Computed values

monoclinic KRbSe5 (#8) | PBEsol | harmonic average of the effective mass of holes over crystal directions 0.439 m₀ | polycrystalline shear modulus in the Voigt-Reuss-Hill approximation 10.79 GPa | Hill-averaged Young's modulus 27.38 GPa | ν (Hill average) 0.269 | aggregate compressional wave velocity VP 2.825 km/s
monoclinic Sb2SO6 (#15) | PBEsol (remark: doubtful: two programs disagree under PBEsol) | harmonic average of the effective mass of holes over crystal directions 1.676 m₀